We ran LDA on Mg4Ni3AgSb4 (space group P-43m) and found that its energy of mixing ΔE_mix (reference states: MgNiSb and MgAgSb, both in space group F-43m) is -2.007 meV per atom.
We ran LDA on Mg4NiAg3Sb4 (space group P-43m) (remark: doubtful) and found that its energy of mixing ΔE_mix (reference states: MgNiSb and MgAgSb, both in space group F-43m) is -4.454 meV per atom.